r2SCAN+D3(BJ) predicts that an arsenic dopant on a tellurium site (site 2 of 3) in ordered BiSbSe$_{1.5}$Te$_{1.5}$ (space group R3m) (substitution level 1/12) has an energy of substitution of 0.90 eV.

LDA gives an iodine dopant on a selenium site (site 5 of 7) in ordered AlSe$_{0.875}$S$_{0.125}$ (space group Pm) (substitution level 1/14) (remark: doubtful: it includes the strain energy of another functional's geometry) an energy of substitution of 1.11 eV.

PBE gives Mg substituting for In in InB3P2Sb2 (space group R3m) (1 in 4) (remark: doubtful) an energy of substitution of -1.01 eV.

LAK predicts that an iodine dopant on a sulfur site in a sheet of GeS (substitution level 1/16) (remark: doubtful: it includes the strain energy of another functional's geometry) has an energy of substitution of 1.89 eV.

PBE predicts that a lead dopant on an aluminum site in Ti-Al compound TiAl (space group P$\bar{6}$m2) (substitution level 1/18) has an energy of substitution of 0.93 eV.

PBE predicts that an antimony dopant on a tantalum site in a sheet of tantalum tungsten selenide TaWSe$_{4}$ (substitution level 1/6) has an energy of substitution of 3.34 eV.

PBEsol predicts that a lead dopant on a lithium site in rock-salt LiCl (substitution level 1/16) has an energy of substitution of 5.27 eV.

PBEsol gives a gallium dopant on a silicon site in SnGeSi (space group P$\bar{3}$m1) (substitution level 1/8) an energy of substitution of -0.19 eV.

PBEsol gives P substituting for O in CdO (space group Fm-3m) (1 in 16) an energy of substitution of 3.94 eV.

PBEsol predicts that a boron dopant on a carbon site in Si$_{2}$CGe (space group P6$_{3}$mc) (substitution level 1/8) (remark: doubtful) has an energy of substitution of -1.30 eV.

AM05 gives a cadmium dopant on a gallium site in CuPt-ordered In$_{0.5}$Ga$_{0.5}$As (substitution level 1/7) (remark: doubtful: it includes the strain energy of another functional's geometry) an energy of substitution of 0.85 eV.

LDA predicts that an aluminum dopant on a germanium site in GeSi$_{5}$ (space group P$\bar{3}$m1) (substitution level 1/8) (remark: doubtful: it includes the strain energy of another functional's geometry) has an energy of substitution of 0.83 eV.

r2SCAN+rVV10 predicts that a tin dopant on an indium site (site 1 of 4) in ordered InP$_{0.75}$As$_{0.25}$ (space group P1) (substitution level 1/16) (remark: doubtful: it includes the strain energy of another functional's geometry) has an energy of substitution of 1.35 eV.

PET-OMAD-S (machine-learned potential) gives a tin dopant on an antimony site in ordered AlAs$_{0.5}$Sb$_{0.5}$ (space group R3m) (substitution level 1/7) an energy of substitution of 1.15 eV.

PBEsol gives a tellurium dopant on a phosphorus site (next to 1 Al and 3 In) in In$_{2}$AlP$_{2}$Sb (space group P3m1) (substitution level 1/8) an energy of substitution of 0.81 eV.

PBEsol predicts that a bismuth dopant on a sulfur site in lithium sulfide Li$_{2}$S (space group Immm) (biaxial ε$_{∥}$ = +3.6% on (110), doping level 1/8) has an energy of substitution of 4.58 eV.